{"compound": "ordered Zr₀.₅Ti₀.₅CrFe", "space_group": "No. 38", "method": "PBE", "length of lattice vector a [angstrom]": 8.143, "unit cell dimension b [angstrom]": 4.898, "c lattice constant [angstrom]": 8.292, "theoretical density [g cm⁻³]": 7.125, "mean nearest-neighbor separation [angstrom]": 2.525, "minimum distance from Cr to its nearest neighbors [angstrom]": 2.353}
{"compound": "GaHF", "space_group": "No. 216", "system": "12 GPa", "method": "PBE", "length of lattice vector a [angstrom]": 5.006, "theoretical density [g cm⁻³]": 4.751, "mean nearest-neighbor separation [angstrom]": 2.168, "avg. NN distance at the Ga site (8 neighbors) [angstrom]": 2.168}
{"compound": "yttrium indium scandium nitride (YInSc₅N₇)", "space_group": "No. 8", "system": "ε_biax = -1% in the (001) plane", "method": "PBEsol", "length of lattice vector a [angstrom]": 10.56, "unit cell dimension b [angstrom]": 3.191, "c lattice constant [angstrom]": 9.720, "theoretical density [g cm⁻³]": 5.366, "mean nearest-neighbor separation [angstrom]": 2.217, "minimum distance from Y to its nearest neighbors [angstrom]": 2.315}
{"compound": "Li2SbNbO6", "space_group": "R-3", "system": "+1.5% uniaxial strain along [0001]", "method": "PBEsol", "length of lattice vector a [angstrom]": 5.125, "c lattice constant [angstrom]": 13.94, "theoretical density [g cm⁻³]": 5.099, "mean nearest-neighbor separation [angstrom]": 1.973, "minimum distance from Li to its nearest neighbors [angstrom]": 1.970, "largest Li–ligand distance in the first coordination shell [angstrom]": 1.970}